Calculated properties

InTa$_3$O$_9$ in Pnma, orthorhombic was studied in r2SCAN, where its electron effective mass along the a axis equals 0.63 m_e, its b-axis electron effective mass equals 2.9 m_e and its electron effective mass along c equals 12 m_e. Within r²SCAN+rVV10, LaRhTe in F$\bar{4}$3m, cubic is found to have an occupation n_5d per La atom of 2.3, a barycentre of the filled part of the La 5d band referenced to the valence band edge E$_v$ of -2.42 eV, an occupation n_4f per La atom of 0.2, a barycentre of the filled part of the La 4f band referenced to the valence band edge E$_v$ of -2.01 eV, an occupation n_4d per Rh atom of 8.5 and a barycentre of the filled part of the Rh 4d band referenced to the valence band edge E$_v$ of -1.78 eV. Within r2SCAN, MgIn$_6$Sn$_2$ in P$\bar{3}$m1, trigonal is found to have an imaginary part of the interband dielectric function at 3 eV of 5.9 and an imaginary part of the interband dielectric function at 5 eV of 1.2. LuNi$_2$O$_4$ in Fd$\bar{3}$m, cubic was studied in r²SCAN+U, where its occupation n_5d per Lu atom equals 1.3, its barycentre of the filled part of the Lu 5d band referenced to the Fermi energy equals -3.48 eV, its occupation n_4f per Lu atom equals 14, its barycentre of the filled part of the Lu 4f band referenced to the Fermi energy equals -2.66 eV, its occupation n_3d per Ni atom equals 8.1 and its barycentre of the filled part of the Ni 3d band referenced to the Fermi energy equals -3.03 eV. Within r2SCAN, LaPd$_2$Au$_{10}$ in Fmmm, orthorhombic is found to have a mean imaginary part of the interband dielectric function from 800 to 2500 nm of 41. Within r²SCAN+rVV10, KNaPdTe$_2$ in Cmc2$_1$, orthorhombic is found to have an electron effective mass along the a axis of 0.24 m_e, an electron effective mass along c of 1.3 m_e and a b-axis electron effective mass of 4.4 m_e. KSeH in R3m was studied in HSE06, where its calculated VBM–CBM gap equals 3.79 eV. LaAl$_4$ in I4/mmm, tetragonal was studied in r2SCAN, where its wavelength of the reflectance dip equals 520 nm and its minimum reflectance of the dip equals 56 %.